Compound  Space group  Case  Method  Remark  Result
α-quartz GeO2  P3121  P on Ge's site, charge +1, atom: O with 1 P at 1.55 Å and 1 Ge at 1.80 Å, 1.5 Å from the defect  PBEsol ΔSCF on r²SCAN geometries  such values missed their lab check  O 1s XPS chemical shift relative to the defect-free host 1.96 eV
amorphous InGaZnO4  -  In atom (bonded to 5 O at 2.05 to 2.32 Å), defect-free, quenched sample 4  r²SCAN with semicore states  such values missed their lab check, which had only other elements; a learned potential made the glass  C_Q (e²qQ/h) of ¹¹⁵In 423 MHz
wurtzite-structure AlN with 8.33% of its cation sites occupied by B  -  Al₄₄B₄N₄₈ SQS (one configuration), (0001) film strained biaxially by +2%, homogeneous +P to -P or reverse switching through the layered hexagonal structure  r²SCAN+rVV10  -  saddle-point volume per cation site 18.71 Å^3; transition-state c/a ratio 1.419; theoretical VBM–CBM gap (at the transition state) 3.94 eV
LiF(100)  -  reaction Li(CH3)* → Li vacancy + Li(CH3)(g) at a top Li atom (originally bonded to 5 F), 1.18 nm² cell  RPBE//r²SCAN+rVV10  not checked against measurements  desorption energy of the etching product 2.21 eV
an isolated pair of neutral V and Tc atoms  -  lowest electronic state found, spin-unrestricted  scalar-relativistic LDA  unlike r2SCAN's  number of unpaired electrons (nα − nβ) at r = 0.45 Å 2; number of unpaired electrons (nα − nβ) at r = 0.5 Å 2
α-AlF₃(01-12) decorated with a single added AlF₃ unit  -  ligand transfer F* + SiCl4 → Cl* + SiFCl3, which hands Cl to the added Al atom (originally bonded to 5 F; already with 1 Cl in place of as many F), surface unit cell of 1.92 nm²  r²SCAN+rVV10  this method missed its lab check on barriers; a lower path may exist; the barrier may be largely the molecule's release from another site  activation barrier relative to the adsorbed state 1.22 eV; relative energy of the transition state, with the separated reactants as zero 0.59 eV; reverse activation energy from the adsorbed products 1.60 eV; overall energy barrier, desorption included (largest energy rise from any state to any later state) 1.22 eV
adlayer of acac on Al-terminated RuAl(100)  -  1.61 nm² cell, acac: acetylacetonate  optB88-vdW//rev-vdW-DF2  not checked against measurements; a forced packing, past saturation  adlayer formation energy per adsorbate at 5.6 nm⁻², from CH₄(g), H₂O(g) and H₂(g) 4.15 eV
bare Rh(111)  -  N atom (bonded to N, and to 2 Rh of the surface) of intact adsorbed N2O, coverage 1.01 per nm²  PBEsol ΔSCF on r²SCAN+rVV10 geometries  at best metastable, as a reacted form is lower  N 1s core-level binding energy relative to EF (calibrated against one experimental peak) 397.68 eV
2H-WSe2  P63/mmc  Sr on W's site, with the pure elements as reservoirs  HSE06  not converged with the cell's size; a hybrid suits this metal reservoir poorly; not checked against measurements  midgap formation energy 2.74 eV; most stable charge state with the Fermi level at midgap -1 e; formation energy in the -1 charge state with the Fermi level at the valence band maximum 3.50 eV
methylated amorphous SiO2 (a model of SiOCH), with 2.8 Si-CH3 and 1.4 OH per nm²  -  reaction [C4H11O3Si]* + Ru(tmm)(CO)3 → [C4H11O3Si]Ru(tmm)(CO)2* + CO (Ru(tmm)(CO)3 = tricarbonyl(trimethylenemethane)ruthenium) at a full inhibitor layer of butyltrihydroxysilane (bound by Si(nBu)(OH)3 → SiC4H11O3* + H*; 2.8 per nm²), 1.45 nm² cell  optB88-vdW//r²SCAN+rVV10  not checked against measurements; an unconfirmed saddle; one patch of a glass that a learned potential made; the slab may have a lower form  transition-state level, with the zero of energy at the separated reactants 1.02 eV; activation energy from the adsorbed state 1.84 eV
the reaction MoOF* → MoF* + O* on Mo(110) precovered with 6.2 O per nm²  -  1.12 nm² cell  harmonic transition-state theory on optB88-vdW//rev-vdW-DF2  the same calculation in rev-vdW-DF2 missed its lab check on clean surfaces' barriers; the layer rearranges into a higher form than its reference, and a lower one may exist; may be too fast, as any rise to the separated fragments isn't counted  log₁₀ of the forward rate constant kf (s⁻¹) at 200 °C 5.7; log₁₀ of the forward rate constant kf (s⁻¹) at 300 °C 7.0; log₁₀ of the forward rate constant kf (s⁻¹) at 400 °C 7.9
a shorted capacitor of wurtzite AlN (0001) between Ag(111) electrodes  -  8 cation planes thick, fcc Ag strained to fit the film, abrupt single-domain model, at the interface that the polarization points toward  r²SCAN+rVV10  not checked against measurements; the electrode is strained by up to 5.3%; an electrode reconstructed  Al(film)–Ag(electrode) contacts per unit interface area 20.6 per nm²; d_min(Al_film–Ag_electrode) 2.66 angstrom; average Al(film)–Ag(electrode) bond length 2.79 angstrom
transition state for the gas-phase protolysis reaction In(CH₃)₃ + HCOOH → In(HCOO)(CH₃)₂ + CH₄  -  via the spin-singlet route  ωB97X-D3(BJ)  -  magnitude of ν_imag 1105 cm-1; total Hirshfeld charge of the reactant 1 fragment 0.08 e
free-standing ZrO₂ slab (parent phase: tetragonal P42/nmc, orientation: (100), cation layers: 8)  -  HF adsorbed on both surfaces at 3 per 37 Å² each, indexed to lattice parameters 3.6, 3.6 and 5.2 Å  r²SCAN+rVV10  the same calculation in HSE06 missed its lab check; it may have no barrier to the lower form; sensitive to the arrangement of H; only metastable; the k-mesh can miss a band edge  bulk-based ionization potential (IP) of the surface with higher E_vac 7.86 eV; ionization energy from the bulk VBM at the surface with the lower vacuum level 7.52 eV
bare Ir(111) slab  -  surface Ir atom (bonded to 9 Ir, and to Sn of the adsorbate; level with the adsorbate-free surface's top heavy atom; one of 2 alike) beside intact adsorbed Sn(NMe2)4, areal coverage of 0.98 per square nanometer  PBEsol ΔSCF on r²SCAN+rVV10 geometries  its lab check passed, but had no case like this; partly dissociated, with a bond stretched by over 18%; at best metastable, as a reacted form is lower  Ir 4f7/2 core-level binding energy relative to EF (calibrated against one experimental peak) 60.33 eV; ΔBE(Ir 4f7/2) vs. the substrate peak -0.48 eV
Ni(CH₃CH(CH₂)NC(CH₃)NCH(CH₃)CH₃)* → Ni* + CH₃CH(CH₂)NC(CH₃)NCH(CH₃)CH₃* on NiAl(110) (mixed Al/Ni termination)  -  -  r²SCAN+rVV10//rev-vdW-DF2  the same calculation in rev-vdW-DF2 missed its lab check; the saddle has no imaginary mode on a rigid slab  activation energy (Ea) relative to the adsorbed reactant state 0.56 eV